Calculated properties

## W2RuPt (I4/mmm), (100) surface, 7.8 Å film
HSE results
remark: doubtful: it includes the strain energy of another functional's geometry
surface energy: 3.57 J/m2

## Ni2Pt2Al3Si5 (Fmm2)
r²SCAN+rVV10 results
remark: doubtful
density of states within about 0.4 eV of the Fermi level: 0.237 states/eV per atom

## Na5BrI4 (I4/mmm), (100) surface, 9.0 Å film
optPBE-vdW results
remark: doubtful: it includes the strain energy of another functional's geometry
surface energy: 0.30 J/m2

## rhombohedral Mo3N2(10-11) slab (R-3m, no. 166), d_slab = 4.9 Å
HSE12s results
density of states within about 0.2 eV of the Fermi level: 0.360 states/eV per atom